HSE06 hybrid DFT run on wurtzite GaN (P63mc, #186), Zn at the Ga position next to In at the Ga position, charge 0, spin 1/2, about Cs symmetry, nucleus: Ga with 4 N at 1.93 to 1.96 Å, 5.04 Å from the atom with the most spin, mean of 2 alike (remark: the isotropic part lacks core polarization) finished: isotropic ⁶⁹Ga hyperfine coupling a = -16.3 MHz, axial ⁶⁹Ga hyperfine coupling b (A∥ = a + 2b) = 2.30 MHz